Calculated properties

With PBEsol, we obtain for Al₂Li (space group Fm3̄m) a density of electronic states g(E) within roughly 0.2 eV on either side of the Fermi level of 0.370 states/eV per atom, an average v_F of 11.00 10⁵ m/s, a modulus of rigidity (Hill average) of 16.47 GPa, a polycrystalline Young's modulus (Hill) of 44.20 GPa, a stiffness matrix element C11 of 62.63 GPa and a stiffness matrix element C12 of 38.66 GPa.

With mBEEF, we obtain for Ru₃V (space group Imm2) a density of electronic states g(E) within roughly 0.2 eV on either side of the Fermi level of 0.724 states/eV per atom and an average v_F of 4.253 10⁵ m/s.

Calculations on ordered LaZn₀.₂₅Cd₀.₅Hg₀.₂₅Si (space group C2) (at 4.5 gigapascals) with PBEsol yield a density of electronic states g(E) within roughly 0.4 eV on either side of the Fermi level of 0.622 states/eV per atom.

Calculations on AlC₂GeMo₄ (space group P6̄m2) with HSE06 yield a stiffness matrix element C33 of 375.8 GPa, a stiffness matrix element C44 of 121.9 GPa, a Hill-averaged Poisson ratio of 0.284, a longitudinal acoustic velocity (polycrystalline average) of 6.784 km/s, an isotropic aggregate V_S of 3.725 km/s and a θ_D^el of 524.8 K.

With LDA (VWN), we obtain for CuNd₂O₄ (space group I4/mmm) a magnetization M of 0.8 μB/atom.

With N12, we obtain for Ir₃LaNi₂ (space group P6/mmm) an E_f of -0.4 eV atom⁻¹.

Calculations on C₄Cr₄U (space group I4/m) with HSE06 yield a V/N of 10 Å³/atom.

Calculations on Ir₇Mn (space group I4/mmm) with r2SCAN yield a computed electronic band gap of 0.0 eV.

Calculations on CoCu₃Sc₄ (space group Pmm2) with PBEsol yield an E_f of -0.3 eV atom⁻¹.

Calculations on BiIn₅Se₄ (space group Immm) with r2SCAN yield a density of electronic states g(E) within roughly 0.2 eV on either side of the Fermi level of 0.392 states/eV per atom, a modulus of rigidity (Hill average) of 19.92 GPa, a polycrystalline Young's modulus (Hill) of 53.04 GPa, a Hill-averaged Poisson ratio of 0.331, a longitudinal acoustic velocity (polycrystalline average) of 3.377 km/s and an isotropic aggregate V_S of 1.696 km/s.

Calculations on Au₈Ba₂Bi₃Sb (space group Pm) with PBEsol yield an E_f of -0.3 eV atom⁻¹.

With r2SCAN, we obtain for IrNi₇ (space group Fm3̄m) (-1.5% strain applied along the [001] axis) a magnetization M of 0.7 μB/atom.

With M06-SX, we obtain for O₁₂Sn₃SrTi₄ (space group Amm2) a computed electronic band gap of 2.8 eV.

With r2SCAN, we obtain for Co₂IrW (space group Cmcm) (-1.6% (010) biaxial strain) a density of electronic states g(E) within roughly 0.2 eV on either side of the Fermi level of 0.479 states/eV per atom, a spin polarization near the Fermi level of 5.73 % and a largest local magnetic moment (spin contribution) of 0.838 μB.

With DD-r2SCANH, we obtain for AgAlMg₂Te₄ (space group I4̄2m) a computed E_g^dir of 3.028 eV.

Calculations on WAu4 (space group I4/mmm) with r2SCAN (remark: doubtful) yield a density of electronic states g(E) within roughly 0.2 eV on either side of the Fermi level of 0.457 states/eV per atom.